formula, symmetry, case, functional, remark, vt (polycrystal) [km/s], Debye temperature derived from elastic moduli [K]
GaZnCo₂Ir₂Ti₂, P4̄m2, -, r²SCAN, -, 2.533, 356.5
strontium magnesium zinc germanide (Sr₄MgZn₃Ge₄), C2/m, -, PET-OMat-S (machine-learned potential), -, 2.478, 275.8
indium aluminum arsenide (InAl₂As₃), Imm2, -, r²SCAN, -, 2.973, 338.6
Y3ScGa4O12, Pm, -, GGA-PBEsol, -, 3.750, 566.5
Fr3CuAg2As2, C2/m, -, GGA-PBEsol, -, 1.030, 108.5
SnCd₂GeP₄, P1, -, PET-OMat-S+D3(BJ) (machine-learned potential), -, 2.472, 285.8
cesium lead chloride (Cs₂PbCl₄), C2/m, -, GGA-PBEsol, -, 1.435, 147.0
Sn₂Mg₂P₃As, C2, -, GGA-PBEsol, -, 2.582, 292.3
calcium zinc oxide (Ca₃ZnO), Pm3̄m, -, LDA, doubtful, 3.295, 393.5
CdMnSi, P4/nmm, on the lattice of MgMnSi, GGA-PBEsol, -, 2.622, 353.7
Mn2Fe3Ni5, P4/mmm, -, r²SCAN, doubtful: it relaxed to a cell whose proportions differ from the given one's by over 8%, 2.943, 433.0
cesium gold mercury telluride (CsAuHgTe₂), Cmme, -, GGA-PBEsol, -, 0.770, 78.41
intermetallic IrCo₂AgAl₄, C2/m, C2/m order, MACE-MPA-0 (machine-learned potential), -, 2.648, 373.8
intermetallic Sc₂ZrTiCo₄, P4/mmm, -, GGA-PBEsol, -, 2.983, 408.7
magnesium zinc cadmium oxide (Mg₂ZnCdO₄), C2/m, -, GGA-PBEsol, -, 3.584, 545.6
BeLi₂SiTe₄, Ama2, -, SevenNet-0 (machine-learned potential), -, 1.410, 156.4
intermetallic Mg₂Co₂Sn, P4/mbm, -, GGA-PBEsol, -, 2.605, 342.8
intermetallic MnIr₂Al₄, R3̄m, -, HSE06, -, 3.077, 414.2
intermetallic Ta₈Ni₃Pt, I4/m, -, EAM (force field), -, 1.815, 241.4
intermetallic SrAg₃, Pmmn, -, GGA-PBEsol, -, 1.550, 180.6
Be2Sn2P3Sb, C2, -, vdW-DF2, -, 3.123, 358.5
barium tin telluride (Ba₃SnTe₄), Pmm2, -, r²SCAN, -, 1.744, 166.2
CoPtCu3Al3, P4mm, on the lattice of CoPtNi3Al3, GGA-PBEsol, -, 2.737, 402.4
Hg₂Cd₂SeTe₃, P1, -, Stillinger-Weber (force field), -, 1.619, 169.4